## HfTiO4 in P21/c, (001) surface, 10.4 Å film
WC results
electron affinity: 4.09 eV

## PdTeSe(11-20) in P3m1, trigonal, t_film = 3.9 Å
DFT-PBEsol results
electron affinity: 4.12 eV

## BN in Fmm2, orthorhombic, two-dimensional structure, 2-layer stack
DFT (LDA) results
electron affinity: 2.07 eV
experiment: BN (cubic, F-43m): electron affinity = -0.3 eV

## wurtzite AlSb(11-20) in P6_3mc, hexagonal, t_film = 4.4 Å
DFT-r2SCAN results
electron affinity: 3.78 eV
experiment: AlSb (zincblende, F-43m): electron affinity = 3.6 eV (300 K)

## ferroelectric NbLiO3(11-20) in R3c, rhombohedral, t_film = 5.2 Å
DFT-PBE results
electron affinity: 2.76 eV
experiment: NbLiO3 (R3c): electron affinity = 1.5 eV

## Sr2HfTiO6 in I4/m, (100) surface, 8.4 Å film
DFT-PBEsol results
electron affinity: 3.19 eV

## Ti2N2O(010) in Cmc2_1, orthorhombic, t_film = 6.0 Å
WC results
electron affinity: 2.35 eV

## PbSeO3 in P21/m, sheet, 2 layers
DFT (LDA) results
electron affinity: 3.11 eV